Simulation summary

Crystal & Space group & System & Method & Electronic density of states near the Fermi level (within about 0.4 eV) [states/eV per atom] \\
\hline
trigonal Co$_3$Si$_2$ & P$\bar{3}$m1 & point defect Sb$_{Si}$, substituted fraction x = 1/12 & r2SCAN+SOC & 0.381 \\
Nb3AuN & R-3m & Al substituting for Au, 1 in 7 & r2SCAN & 0.735 \\